Computed values

[r²SCAN, for the best-conducting or the mean polarisation] Co3AlSi5 [C2/c] (remark: above a zero of ε1 at 2.12 eV that is too damped to count): lowest plasmon energy for the most conductive or the average polarisation = 21.30 eV